Formula, Symmetry, System, Method, Remark, Fermi contact term of the ¹⁸¹Ta hyperfine coupling [MHz]
ZrHfO4, #7, "complex formed by a substitutional strontium impurity at the hafnium site and a substitutional tantalum impurity at the hafnium site (Sr_Hf–Ta_Hf), polar orthorhombic phase, Hf and Zr in alternate (001) planes, charge 0, spin 1/2, about C1 symmetry, nucleus: Ta with 7 O at 1.85 to 2.28 Å, part of the defect, 3.74 Å from the atom with the most spin", DD-PBE0 on HSE06 geometries, transition-metal guests' couplings missed their lab check; this charge is never the stable one; the PAW potential made test molecules' isotropic parts too large; the isotropic part lacks core polarization, -0.32
ferroelectric orthorhombic HfO2, -, "substitutional tantalum impurity at the hafnium site (Ta_Hf), charge -2, spin 1/2, about C1 symmetry, nucleus: Ta with 6 O at 2.06 to 2.37 Å, part of the defect and with the most spin", PBEsol on HSE06 geometries, "transition-metal guests' couplings missed their lab check; this charge is never the stable one; much of the isotropic part may be the PAW potential's error; the PAW potential made test molecules' isotropic parts too large; the electron may be partly the host's own; the orbital term is left out, and may be large; the isotropic part lacks core polarization", -82.2